First-principles data

Compound	Space group	Case	Method	Remark	Result
amorphous SiO2 film surface with an areal OH density of 4.1/nm²	-	(cyclopentadienyl)tris(dimethylamido)hafnium adsorbed on a full inhibitor layer of methanesulfonic acid (bound by MeSO3H + OH* → CH3SO3* + H2O; 3.4 per nm²), less one molecule per cell,, 1.45 nm² periodic slab model	optB88-vdW//r2SCAN+rVV10	not checked against measurements; one patch of a glass that a learned potential made; the slab has a lower form	energy change on adsorption of the intact molecule (negative if bound) -1.05 eV
gaseous Si(OH)⁺	-	singlet, cation of: hydroxosilicon	ωB97X-D3(BJ)	-	silicon–oxygen distance 1.540 Å
Al3Sc (scandium trialuminide)	Pm-3m, no. 221	neutral scandium monovacancy (V_Sc), referenced to elemental Sc	r2SCAN+rVV10 on rescaled r2SCAN geometries	not checked against measurements	defect formation energy 2.5 eV
In2O3 in the amorphous state	-	108 O atoms, pristine structure from quench run 2	r²SCAN	not checked against measurements; a learned potential made the glass	mean O 1s core-level binding-energy shift in the initial-state approximation for the 45 sites bonded to 3 In, with respect to the mean of all O sites -0.23 eV; mean O 1s core-level binding-energy shift in the initial-state approximation for the 62 sites bonded to 4 In, with respect to the mean of all O sites 0.16 eV
N(CH3)2 adlayer on Al-terminated Al3Ta(110)	-	periodic surface cell of 1.4 square nanometres	r2SCAN+rVV10//rev-vdW-DF2	not checked against measurements; a forced packing, past saturation	mean energy of formation per adspecies at a surface density of 6.5 nm⁻², relative to CH4(g), NH3(g) and H2(g) 1.85 eV
am-InGaZnO4 with a surface OH concentration of 6.9 per nm²	-	N atom (bonded to 2 C and Zr; accepting an H bond from O) of intact adsorbed ZrCp(NMe2)3, surface coverage 0.86 nm⁻²	PBEsol ΔSCF on r2SCAN+rVV10 geometries	not checked against measurements; one small patch, and a learned potential made the glass; the surface is metastable, as it has a lower form; at best metastable, as a reacted form is lower	N 1s core-level shift relative to N bonded to 2 C and Zr in gas-phase ZrCp(NMe2)3 -0.06 eV
an extra Na atom in amorphous Si2N2O	-	charge +1, mean over cells	PBEsol on r2SCAN geometries	not checked against measurements; a learned potential made the glass; the guest binds to a flaw of the glass in some cells	energy barrier to migrate 10 Å from the most stable site 2.46 eV
Pca2_1 Hf0.5Zr0.5O2:(La,Sc) with 6.25% La and 6.25% Sc on the cation sublattice and 3.12% charge-compensating V_O on the O sublattice	-	σ = 0, Hf14Zr14La2Sc2O62 SQS (one configuration), monodomain, direction 1 = longest axis, direction 3 = +P defined from the fluorite structure	r2SCAN+rVV10	not checked against measurements; the polar phase is strongly distorted	elastic constant C11 318 GPa; elastic constant C22 391 GPa; elastic constant C33 391 GPa; elastic constant C23 135 GPa; elastic constant C13 115 GPa; elastic constant C12 134 GPa
otherwise hydrogen-terminated Si(110) surface	-	reaction Br* + H* → HBr(g) (recombinative desorption) at two top atoms that surface each other across a trough (Si-Br and Si-H), 1.25 nm² simulation cell	r2SCAN+rVV10	-	ZPE correction to the reaction energy, with separated products as the final state -0.09 eV
amorphous Ta2O5 film surface with an areal OH density of 4.7/nm²	-	tetrakis(dimethylamido)hafnium adsorbed on a full inhibitor layer of ethanol (bound by EtOH + OH* → C2H5O* + H2O; 4.7 per nm²), in-plane cell area 1.27 nm², pressure of the gas 10 Pa	transition-state theory on rev-vdW-DF2//r2SCAN+rVV10	not checked against measurements; one patch of a glass that a learned potential made; the slab has a lower form; with estimated vibrations	log10 θeq of the intact molecule at 250 °C, neglecting reactions -12.8
surface reaction AlH(CH3)2Cl* + CoCl* ⟶ Al(CH3)2Cl* + CoHCl* on the Al/Co-terminated CoAl(110) slab	-	-	harmonic transition-state theory on rev-vdW-DF2	this method missed its lab check on barriers; the program warned about an electronic state; the path may rise further; only an estimate, as no saddle converged	log₁₀(k1/s⁻¹), forward step, per site with θ = 1 for each adsorbed reactant, T = 200 °C 3.8; log₁₀(k1/s⁻¹), forward step, per site with θ = 1 for each adsorbed reactant, T = 300 °C 5.1; log₁₀(k1/s⁻¹), forward step, per site with θ = 1 for each adsorbed reactant, T = 400 °C 6.0; base-10 logarithm of the per-site reverse rate constant in s⁻¹ at 300 °C and unit coverages 4.6
gas-phase dissociation As(OMe)2 → As(OMe) + OCH3	-	-	PBE0-D3(BJ)//ωB97X-D3(BJ)	not checked against measurements	BDE(0 K) 2.88 eV
clean AlN(000-1) with a 2×2 Al-adatom reconstruction	-	reaction NH3(g) → NH2* + H* (dissociative adsorption; NH2 goes to the Al adatom and H to the N rest atom) at an adatom and the nearest rest atom (bare Al and bare N), 1.00 nm² simulation cell	ωB97M-V//r2SCAN+rVV10	not checked against measurements	adsorption energy before reaction, E(adsorbed) − E(separated) -1.90 eV; reaction energy with the separated reactants as the zero of energy, to the product -3.27 eV
the second transition state in the aqueous cleavage of the Si-O bond of Si(OH)3-OAl(OH)2(H2O) (a cluster model of a silicate of Al) by acid hydrolysis with H3O⁺	-	3 further explicit waters, etchant at 1 mol/L, associative path; at this point: H transfer	B3LYP-D4/C-PCM	-	distance between the central Si and the leaving O 1.865 Å; abs(ν_imag) 304 cm^-1
decomposition of adsorbed CF3C(O)CCO to adsorbed CC(CF3)O and adsorbed CO on the Ir(211) surface	-	-	harmonic transition-state theory on RPBE//rev-vdW-DF2	-	log10 of the forward rate constant in s⁻¹ at 200 °C 7.1; log10 of the forward rate constant in s⁻¹ at 300 °C 8.3; log10 of the forward rate constant in s⁻¹ at 400 °C 9.2; base-10 logarithm of the per-site reverse rate constant in s⁻¹ at 300 °C and unit coverages -5.1
InAl7N8	Cm	Ni on In's site, an ordered alloy, with chemical potentials relative to the elements of -0.6 eV for Ni and 0 eV for In	r2SCAN with HSE06 band edges	the defect may not keep this charge in a larger cell; not checked against measurements	formation energy (charge +3, Fermi level at VBM) 1.36 eV
gaseous CoCl2(OH2)	-	name: aquadichlorocobalt	ωB97X-D3(BJ)	-	net atomic charge of cobalt in the Hirshfeld scheme 0.39 e; lowest Hirshfeld partial charge on any Cl atom -0.32 e; highest net charge on an individual chlorine atom from Hirshfeld population analysis -0.31 e; Hirshfeld charge on the aqua ligand 0.23 e; spin population (Hirshfeld) of the cobalt atom 2.73; least positive Hirshfeld spin population of any chlorine atom 0.10
one Mn atom on free-standing monolayer 1H-WSe2 with two neighbouring Se vacancies in the upper face	-	where it lands from above	r2SCAN+rVV10	-	QB(Mn) 0.54 e; Hirshfeld magnetic moment of Mn 3.85 μB; M_tot 3 μB; minimum Mn–W separation 2.61 Å
gas-phase dissociative electron attachment e⁻ + Al(OMe) → Al + OCH3⁻	-	-	ωB97M-V//ωB97X-D3(BJ)	not checked against measurements	minimum energy thermochemically required for the reaction at 0 K 3.61 eV
substrate-free Hf0.5Zr0.5O2 film 6 cation layers thick, cut parallel to the (101) plane of the tetragonal P42/nmc crystal	-	hkl relative to a 3.6 Å × 3.6 Å × 5.2 Å cell, alternating Hf and Zr cation planes, unpassivated	LDA on r2SCAN+rVV10 geometries	not checked against measurements	surface energy per unit area (mean of both faces) 1.4 J/m2; E − E(bulk monoclinic P21/c) 423.0 meV per cation; bulk energy of the parent phase with respect to monoclinic P21/c bulk 84.7 meV per cation; absolute value of the vacuum-level discontinuity across the film 0.01 eV
monoclinic ZrO2, space group P21/c, doped with strontium (3.12% of cation sites) and containing 1.56% compensating oxygen vacancies	-	zero pressure, one Zr31SrO63 SQS	GGA-PBEsol	not checked against measurements	ΔE vs. Pca2_1 -40.0 meV per formula unit
Mo(110), with half a layer of O in threefold hollows (2×1)	-	C atom (in C2H5S; bonded to 2 H, C and S) of reacted EtSH (split into C2H5S (on Mo) and H (on Mo)), coverage 0.89 per nm²	r2SCAN ΔSCF on r2SCAN+rVV10 geometries	its lab check passed, but had no case like this; other products may be lower	C 1s core-level binding energy relative to EF (calibrated against one experimental peak) 284.63 eV
gas-phase reaction Ir(MeCp)(C2H4)2 + NH3 → Ir(NH2)(C2H4)2 + MeCpH	-	-	r2SCAN-D4//PBE0-D3(BJ)	not checked against measurements	ΔH_rxn at 298 K 203.3 kJ mol⁻¹
beta-gallium oxide	C2/m, no. 12	beryllium substitutional on gallium (Be_Ga), tetrahedral Ga position, defect charge -1, defect conc. 1E20/cm³, carrier–phonon scattering omitted	HSE06 (partly with r2SCAN force constants) + T-matrix and Boltzmann transport	the same calculation in r2SCAN missed its lab check on dopants that give free carriers; the change in the bonds probably reaches beyond the atoms calculated	mean phonon-defect scattering rate τ⁻¹ at 1.5 THz from the mass perturbation VM alone 0.27 ns⁻¹; mean phonon-defect scattering rate τ⁻¹ at 2 THz from the mass perturbation VM alone 0.95 ns⁻¹; mean phonon-defect scattering rate τ⁻¹ at 3 THz from the mass perturbation VM alone 3.7 ns⁻¹; mean phonon-defect scattering rate τ⁻¹ at 4 THz from the mass perturbation VM alone 15 ns⁻¹; mean phonon-defect scattering rate τ⁻¹ at 6 THz from the mass perturbation VM alone 50 ns⁻¹